C8H12Cl6CuN4S2 (space group #2)
functional: r2SCAN+rVV10
formation energy: -0.29 eV/atom

Ca2GeS3 (space group #71)
functional: r²SCAN
quadrupole coupling size (Ge): 4.32 MHz
highest NQR line (Ge): 0.698 MHz

intermetallic Pd5Cu4Ag (space group #123)
functional: r²SCAN
mean Bader charge (Pd): -0.23 e
mean Bader charge (Cu): 0.26 e
mean Bader charge (Ag): 0.11 e

intermetallic Ta4MnNi (space group #97)
functional: r²SCAN
unscreened plasma energy of free electrons: 2.96 eV
least unscreened plasma energy over polarisations: 2.83 eV
lowest plasmon: 20.19 eV
plasmonic quality −ε1/ε2 at 633 nm: 0.09
sunlight absorbed by an opaque piece: 38 %
daylight through a 10 nm film: 18 %

CrPuB2O6 (space group #148)
functional: r2SCAN+U
site moments (Cr): 2.49 μB
site moments (Pu): 4.48 μB

scandium dioxide (space group #12)
functional: r²SCAN
elastic constant (C46): 14.7 GPa

cerium americium oxide (CeAm2O6) (space group #164)
functional: r²SCAN
mean Bader charge (Ce): 2.39 e
mean Bader charge (Am): 2.36 e
mean Bader charge (O): -1.18 e

Sc3Pd3Zn2 (space group P63/mcm)
functional: r²SCAN
permittivity at 633 nm (ε1): -8.3
permittivity at 633 nm (ε2): 12